{"compound": "vacancy-ordered double perovskite SnRb2Br6(111) surface", "system": "19.1 Å film", "method": "revPBE+D3(BJ)", "electron affinity [eV]": 4.83}
{"compound": "CuAl(11-20) surface", "space_group": "R-3m, no. 166", "system": "7.0 Å film", "method": "DFT-PBE", "surface energy [J/m2]": 1.07}
{"compound": "Ge5Si(010) surface", "space_group": "Imm2, no. 44", "system": "18.2 Å film, hydrogen-capped", "method": "PW91", "electron affinity [eV]": 3.71}
{"compound": "SnCdO3", "system": "(0001)-oriented film, about 15 Å thick (on the ordered crystal's own axes), with Sr for the outermost Cd", "method": "DFT (LDA)", "electron affinity [eV]": 1.77}
{"compound": "In2CuO4", "space_group": "Fd-3m, no. 227", "method": "DFT-PBE", "density of states within about 0.4 eV of the Fermi level [states/eV per atom]": 0.493, "spin polarisation near the Fermi level [%]": -76.28, "largest spin moment on one atom [μB]": 0.593}
{"compound": "TlInBi2", "space_group": "Pmma", "system": "(100) surface, 7.2 Å film", "method": "revPBE", "work function [eV]": 3.74}
{"compound": "Ga2Nb3", "space_group": "P4/mbm, no. 127", "system": "Si-for-Ga substitution, 12.5% Si", "method": "DFT-PBEsol", "density of states within about 0.4 eV of the Fermi level [states/eV per atom]": 0.409}
{"compound": "Al2InScO6", "space_group": "P-3m1, no. 164", "method": "DFT-PBEsol", "lowest optical phonon at the zone centre (negative if imaginary) [cm⁻¹]": 109.5, "mean electronic relative permittivity": 4.027}